DFT results

Within PBEsol ΔSCF on r2SCAN+rVV10 geometries, a surface Ti atom (bonded to 5 N, and to Br of the adsorbate; 0.1 Å below the adsorbate-free surface's top heavy atom; one of 4 alike) beside intact adsorbed HfBr4 on bare TiN(100) (coverage 0.86 per nm²) (remark: its lab check passed, but had no case like this) is found to have a XPS chemical shift of Ti 2p3/2 from the substrate component of 0.02 eV.